Calculated properties

1. Mn2B (I4/mcm), cobalt incorporated on the manganese sublattice, 1 in 16: HSE06 (remark: doubtful) net spin magnetisation per cell 41.28 μ_B
2. KAuH3 (I4/mmm), zinc incorporated on the gold sublattice (4-fold site), 1 in 8: PBEsol (remark: doubtful) net spin magnetisation per cell 0.104 μ_B, largest atomic spin magnetic moment 0.015 μ_B
3. Ca3STe2 (P-3m1), neutral lithium interstitial, 24-atom cell: r2SCAN50 (remark: doubtful) net spin magnetisation per cell 0.500 μ_B, largest atomic spin magnetic moment 0.011 μ_B
4. ZnTa2O6 (P42/mnm), carbon incorporated on the oxygen sublattice (site 1 of 2), 8.33% C: r2SCAN net spin magnetisation per cell 2 μ_B